Computed values

| formula | symmetry | method | remark | formation energy per atom [eV atom⁻¹] |
|---|---|---|---|---|
| RbTaSe2 | P-6m2, no. 187 | HSE06 | doubtful: it includes the strain energy of another functional's geometry | -0.99 |
| Mg2Ti2Pd | I4/mmm, no. 139 | SCAN | doubtful: it includes the strain energy of another functional's geometry | -0.14 |
| PdCu3 | P63/mmc | LDA | - | -0.09 |
| TaCoCu4 | F-43m | r2SCAN | doubtful: a missing or small moment may come from starting with too little spin, or none | 0.12 |
| HgPb3S2Se2 | Pmm2, no. 25 | SCAN | doubtful: it includes the strain energy of another functional's geometry | -0.44 |
| Ga4BP5 | R3m, no. 160 | r2SCAN | - | -0.36 |
| NbCu5 | F-43m, no. 216 | r2SCAN | - | 0.10 |
| InGa3As4 | R3m, no. 160 | rSCAN | doubtful: it includes the strain energy of another functional's geometry | -0.42 |
| Zr2CN | R-3m, no. 166 | LAK | doubtful: it includes the strain energy of another functional's geometry | -1.44 |
| In2AlGaSe6 | P1, no. 1 | rev-vdW-DF2 | doubtful: it includes the strain energy of another functional's geometry | -0.59 |
| TiZrZn2 | P4/mmm | optB86b-vdW | - | -0.25 |
| Cs4Br2IClF4 | Amm2 | SevenNet-l3i5 (machine-learned potential) | - | -1.90 |
| TaHfW3 | I4mm | PBEsol | - | -0.01 |
| NbIrNiZn | I-4m2, no. 119 | r2SCAN | - | -0.42 |
| Rh3CuIn4 | P4/mmm, no. 123 | MACE-MPA-0 (machine-learned potential) | - | -0.29 |
| Ga6AlAs7 | I-4m2, no. 119 | LDA | doubtful: it includes the strain energy of another functional's geometry | -0.35 |